DFT results

With PBEsol on HSE06 geometries, we obtain for the Si_C-V_C associate in diamond (C) (charge -1, spin 1/2, about C2h symmetry, nucleus: C with 4 C at 1.53 to 1.55 Å, 2.47 Å from the atom with the most spin, mean of 4 alike) an isotropic ¹³C hyperfine coupling a of 5.10 MHz, an axial ¹³C hyperfine coupling b (A∥ = a + 2b) of 1.89 MHz and a net spin on the atom (in its Voronoi cell) of 0.012 electrons.